{"formula": "trigonal ordered ZnS0.25Se0.5Te0.25(11-20) slab", "sg": "P3m1, #156", "case": "8.2 Å film", "xc": "PBE", "mean distance to the nearest neighbour [Å]": 2.409, "distance between the film's outermost nuclei [Å]": 7.118, "shortest distance between two atoms [Å]": 2.266}
{"formula": "corundum V2O3", "sg": "R-3c", "case": "(0001) surface, 7.1 Å film", "xc": "PBEsol", "remark": "doubtful", "mean distance to the nearest neighbour [Å]": 1.851, "distance between the film's outermost nuclei [Å]": 5.773, "shortest distance between two atoms [Å]": 1.741}
{"formula": "tetragonal CaPd2As2(100) slab", "sg": "I4/mmm, #139", "case": "4.3 Å film", "xc": "PBEsol", "mean distance to the nearest neighbour [Å]": 2.512, "distance between the film's outermost nuclei [Å]": 2.586, "shortest distance between two atoms [Å]": 2.432}
{"formula": "tetragonal dizirconium silicide(101) slab", "sg": "I4/mcm, #140", "case": "6.2 Å film", "xc": "PBEsol", "mean distance to the nearest neighbour [Å]": 2.702, "distance between the film's outermost nuclei [Å]": 4.586, "shortest distance between two atoms [Å]": 2.633}
{"formula": "monoclinic ordered Sc0.5Al0.5N(100) slab", "sg": "C2/m, #12", "case": "13.1 Å film", "xc": "PBE", "mean distance to the nearest neighbour [Å]": 2.090, "distance between the film's outermost nuclei [Å]": 11.01, "shortest distance between two atoms [Å]": 2.015}
{"formula": "WMo", "sg": "Cmmm", "case": "(010) surface, 13.5 Å film", "xc": "PBE", "mean distance to the nearest neighbour [Å]": 2.693, "distance between the film's outermost nuclei [Å]": 11.04, "shortest distance between two atoms [Å]": 2.661}
{"formula": "rhombohedral ordered Ga0.5Al0.5As0.5Sb0.5(11-20) slab", "sg": "R3m, #160", "case": "6.2 Å film", "xc": "LDA", "mean distance to the nearest neighbour [Å]": 2.479, "distance between the film's outermost nuclei [Å]": 4.840, "shortest distance between two atoms [Å]": 2.407}
{"formula": "orthorhombic MnFeNi(110) slab", "sg": "Pmmm, #47", "case": "4.0 Å film", "xc": "PBEsol", "remark": "doubtful", "mean distance to the nearest neighbour [Å]": 2.399, "distance between the film's outermost nuclei [Å]": 2.340, "shortest distance between two atoms [Å]": 2.388}
{"formula": "monoclinic CaAl2C2(110) slab", "sg": "P2/m, #10", "case": "10.0 Å film", "xc": "PBE", "mean distance to the nearest neighbour [Å]": 2.034, "distance between the film's outermost nuclei [Å]": 8.381, "shortest distance between two atoms [Å]": 1.503}
{"formula": "B11 ZrAg(001) slab", "sg": "P4/nmm, #129", "case": "6.5 Å film", "xc": "r2SCAN", "mean distance to the nearest neighbour [Å]": 2.882, "distance between the film's outermost nuclei [Å]": 4.557, "shortest distance between two atoms [Å]": 2.853}
{"formula": "tetragonal barium peroxide(001) slab", "case": "6.9 Å film", "xc": "PBE", "mean distance to the nearest neighbour [Å]": 1.901, "distance between the film's outermost nuclei [Å]": 4.979, "shortest distance between two atoms [Å]": 1.511}
{"formula": "wurtzite zinc selenide(11-20) slab", "sg": "P6_3mc, #186", "case": "7.9 Å film", "xc": "PBEsol", "mean distance to the nearest neighbour [Å]": 2.389, "distance between the film's outermost nuclei [Å]": 6.310, "shortest distance between two atoms [Å]": 2.368}